First-principles data

Within PBEsol, zb-Al0.75Sc0.25N with 6.25% of the cations replaced by Ca and 2.08% of the N sites left vacant for charge compensation (stress-free, Al33Sc12Ca3N47 SQS supercell, one configuration) (remark: not checked against measurements) is found to have a ΔE relative to wurtzite of 123.9 meV per formula unit.

sphalerite-type AlN with In occupying 41.7% of the cation sublattice (stress-free, Al28In20N48 SQS supercell, one configuration) was studied in LDA (remark: not checked against measurements), where its ΔE relative to wurtzite equals 4.2 meV per formula unit.

Within r2SCAN, Zn+Ti co-substituted rocksalt Al0.67Sc0.33N (cation-site fractions: 4.17% Zn, 4.17% Ti) (stress-free, Al28Sc16Ti2Zn2N48 SQS supercell, one configuration) (remark: the same calculation in r2SCAN+rVV10 missed its lab check) is found to have a ΔE relative to wurtzite of 134.6 meV per formula unit.

layered hexagonal (held flat) Al0.83Sc0.17N with Gd on 16.7% of the cation sites (stress-free, one quasi-random Al32Sc8Gd8N48 cell) was studied in r2SCAN+rVV10 (remark: not checked against measurements), where its ΔE relative to wurtzite equals 175.1 meV per formula unit.

(Li, V) co-doped layered hexagonal AlN with 16.7% Li and 16.7% V on the cation sites, layers held flat (stress-free, Al32Li8V8N48 SQS supercell, one configuration) was studied in HSE06 on r2SCAN+rVV10 geometries (remark: not checked against measurements; a structure wasn't relaxed in its final electronic state; a structure has almost no gap, so the k-mesh may be too coarse; an electronic state is unsure; sensitive to the k-mesh or electronic state), where its ΔE relative to wurtzite equals 53.7 meV per formula unit.

Within r2SCAN, sphalerite-type GaN with Nd occupying 16.7% of the cation sublattice (stress-free, Ga40Nd8N48 SQS supercell, one configuration) (remark: not checked against measurements) is found to have a ΔE relative to wurtzite of 43.2 meV per formula unit.

Within LDA, sphalerite-type AlN with La occupying 8.33% of the cation sublattice (stress-free, Al44La4N48 SQS supercell, one configuration) (remark: not checked against measurements) is found to have a ΔE relative to wurtzite of 89.9 meV per formula unit.

layered hexagonal (held flat) AlN with Ca on 16.7% of the cation sites and Hf on 16.7% of the cation sites (stress-free, one quasi-random Al32Ca8Hf8N48 cell) was studied in HSE06 on r2SCAN+rVV10 geometries (remark: not checked against measurements), where its ΔE relative to wurtzite equals 158.0 meV per formula unit.

Within LDA, rock salt Al0.75Sc0.25N with Si on 18.8% of the cation sites and compensating vacancies on 6.25% of the cation sites (stress-free, one quasi-random Al24Sc12Si9N48 cell) (remark: the same calculation in r2SCAN+rVV10 missed its lab check) is found to have a ΔE relative to wurtzite of 108.6 meV per formula unit.

zincblende Al0.75Sc0.25N with 12.5% Si and 4.17% charge-compensating vacancies on the cation sublattice (stress-free, Al28Sc12Si6N48 SQS supercell, one configuration) was studied in HSE06 on r2SCAN+rVV10 geometries (remark: not checked against measurements), where its ΔE relative to wurtzite equals 89.7 meV per formula unit.

Within r2SCAN+rVV10, sphalerite-type ZnO with Be occupying 16.7% of the cation sublattice (stress-free, Zn40Be8O48 SQS supercell, one configuration) (remark: not checked against measurements) is found to have a ΔE relative to wurtzite of 12.9 meV per formula unit.

Within PBEsol, Zn+Ti co-substituted rocksalt GaN (cation-site fractions: 12.5% Zn, 12.5% Ti) (stress-free, Ga36Zn6Ti6N48 SQS supercell, one configuration) (remark: the same calculation in r2SCAN+rVV10 missed its lab check) is found to have a ΔE relative to wurtzite of 610.0 meV per formula unit.

Within LDA, h-BN-like AlN with 12.5% Zr and 4.17% compensating vacancies on the cation sublattice, constrained to be planar (stress-free, Al40Zr6N48 SQS supercell, one configuration) (remark: not checked against measurements) is found to have a ΔE relative to wurtzite of 108.7 meV per formula unit.

zinc-blende Al0.67Sc0.33N co-doped with 4.17% Ti on the cation sublattice and 4.17% C on the anion sublattice (stress-free, Al30Sc16Ti2C2N46 SQS supercell, one configuration) was studied in LDA (remark: not checked against measurements), where its ΔE relative to wurtzite equals 120.3 meV per formula unit.

Al0.67Sc0.33N in the NaCl (B1) structure containing 8.33% indium on the metal sites (stress-free, Al28Sc16In4N48 SQS supercell, one configuration) was studied in r2SCAN+rVV10 (remark: this method missed its lab check), where its ΔE relative to wurtzite equals 147.8 meV per formula unit.

(Zn, Ta) co-doped layered hexagonal AlN with 8.33% Zn and 4.17% Ta on the cation sites, layers held flat (stress-free, Al42Zn4Ta2N48 SQS supercell, one configuration) was studied in r2SCAN+rVV10 (remark: not checked against measurements), where its ΔE relative to wurtzite equals 209.5 meV per formula unit.

sphalerite-type ZnO with Be occupying 8.33% of the cation sublattice (stress-free, Zn44Be4O48 SQS supercell, one configuration) was studied in PBEsol (remark: not checked against measurements), where its ΔE relative to wurtzite equals 12.3 meV per formula unit.

Within HSE06 on r2SCAN+rVV10 geometries, layered hexagonal (held flat) Ga0.75Sc0.25N with Lu on 8.33% of the cation sites (stress-free, one quasi-random Ga32Sc12Lu4N48 cell) (remark: not checked against measurements) is found to have a ΔE relative to wurtzite of 222.6 meV per formula unit.

zinc blende GaN with Be on 12.5% of the cation sites and compensating vacancies on 4.17% of the N sites (stress-free, one quasi-random Ga42Be6N46 cell) was studied in HSE06 on r2SCAN+rVV10 geometries (remark: not checked against measurements), where its ΔE relative to wurtzite equals 43.9 meV per formula unit.

(Zn, V) co-doped layered hexagonal AlN with 8.33% Zn and 4.17% V on the cation sites, layers held flat (stress-free, Al42Zn4V2N48 SQS supercell, one configuration) was studied in r2SCAN+rVV10 (remark: not checked against measurements), where its ΔE relative to wurtzite equals 212.7 meV per formula unit.

Within LDA, layered hexagonal (held flat) GaN with Gd on 50% of the cation sites (stress-free, one quasi-random Ga24Gd24N48 cell) (remark: not checked against measurements) is found to have a ΔE relative to wurtzite of 157.6 meV per formula unit.

Within r2SCAN+rVV10, rock salt AlN with Be on 8.33% of the cation sites and O on 8.33% of the anion sites (stress-free, one quasi-random Al44Be4N44O4 cell) (remark: this method missed its lab check) is found to have a ΔE relative to wurtzite of 307.0 meV per formula unit.

(Mg, Si) co-doped layered hexagonal GaN with 25% Mg and 25% Si on the cation sites, layers held flat (stress-free, Ga24Mg12Si12N48 SQS supercell, one configuration) was studied in HSE06 on r2SCAN+rVV10 geometries (remark: not checked against measurements), where its ΔE relative to wurtzite equals 410.0 meV per formula unit.

rock salt Ga0.75Sc0.25N whose anion sites are 6.25% O and whose cation sites are 2.08% vacant, the vacancies compensating the O (stress-free, Ga35Sc12N45O3 SQS supercell, one configuration) was studied in PBEsol (remark: the same calculation in r2SCAN+rVV10 missed its lab check), where its ΔE relative to wurtzite equals 402.3 meV per formula unit.